Calculations on a Si atom (in C2H8NSi; bonded to 2 H and N, and to O of the surface) of the adsorbed product of the step O-SiH(NMe2)2* → O-SiH2(NMe2)* + MeN=CH2 (earlier: SiH(NMe2)3 binds at O-H and loses NMe2 as HNMe2) on amorphous SiO<sub>2</sub> surface at a coverage of 4.1 OH per nm² (adsorbate coverage of 0.69 per nm²) with PBEsol ΔSCF on r²SCAN+rVV10 geometries (remark: not checked against measurements; one small patch, and a learned potential made the glass; the surface is metastable, as it has a lower form; the product may have lower forms) yield a core-level Si 2p3/2 binding-energy shift (relative to Si bonded to H and 3 N in gaseous SiH(NMe2)3) of 1.42 eV.
Calculations on a Si atom (in C4H12NSi; bonded to 2 H and N, and to O of the surface) of reacted SiH3(NEt2) (split into C4H12NSi (on Al and O) and H (on Al)) on bare (0001) surface of α-Al<sub>2</sub>O<sub>3</sub> (adsorbate coverage of 0.73 per nm²) with r²SCAN ΔSCF on r²SCAN+rVV10 geometries (remark: not checked against measurements; other products may be lower) yield a core-level Si 2p3/2 binding-energy shift (relative to Si bonded to 3 H and N in gaseous SiH3(NEt2)) of 0.41 eV, an initial-state part of the Si 2p3/2 shift (relative to Si bonded to 3 H and N in gaseous SiH3(NEt2)) of 1.46 eV and a final-state (screening) part of the Si 2p3/2 shift (relative to Si bonded to 3 H and N in gaseous SiH3(NEt2)) of -1.05 eV.
Calculations on a Si atom (bonded to 2 N and 2 C) of intact adsorbed SiMe2(NMe2)2 on OH-terminated m-HfO<sub>2</sub>(-111) (terminal OH: 2.3 nm⁻², bridging OH: 2.3 nm⁻²) (adsorbate coverage of 0.76 per nm²) with HSE06 ΔSCF on r²SCAN+rVV10 geometries (remark: not checked against measurements) yield a Si 2p3/2 binding energy shift with respect to Si bound to 2 N and 2 C in gas-phase bis(dimethylamino)dimethylsilane of 0.33 eV.
Calculations on a Si atom (bonded to 2 H and 2 Cl, and to O of the surface) of intact adsorbed SiH2Cl2 on amorphous InGaZnO<sub>4</sub> surface at a coverage of 6.9 OH per nm² (adsorbate coverage of 0.86 per nm²) with r²SCAN ΔSCF on r²SCAN+rVV10 geometries (remark: not checked against measurements; one small patch, and a learned potential made the glass; the surface is metastable, as it has a lower form; at best metastable, as a reacted form is lower) yield an E<sub>B</sub>(Si 2p3/2) − E<sub>B</sub>(Si 2p3/2, Si bonded to 2 H and 2 Cl in SiH<sub>2</sub>Cl<sub>2</sub> gas) of -1.74 eV, an initial-state contribution to the Si 2p3/2 core-level shift relative to Si bonded to 2 H and 2 Cl in gas-phase SiH<sub>2</sub>Cl<sub>2</sub> of -0.45 eV and a Si 2p3/2 binding energy shift due to final-state effects (reference: Si attached to 2 H and 2 Cl in an isolated SiH<sub>2</sub>Cl<sub>2</sub> molecule) of -1.29 eV.
Calculations on a Si atom (bonded to 2 N and 2 C) of intact adsorbed SiMe2(NMe2)2 on bare Ru(0001) slab (adsorbate coverage of 0.99 per nm²) with r²SCAN ΔSCF on r²SCAN+rVV10 geometries (remark: not checked against measurements; the hole is probably overscreened in this small cell) yield a core-level Si 2p3/2 binding-energy shift (relative to Si bonded to 2 N and 2 C in gaseous SiMe2(NMe2)2, after adding the adsorbate-free surface's work function) of 1.07 eV and a final-state (screening) part of the Si 2p3/2 shift (relative to Si bonded to 2 N and 2 C in gaseous SiMe2(NMe2)2, after adding the adsorbate-free surface's work function) of -1.92 eV.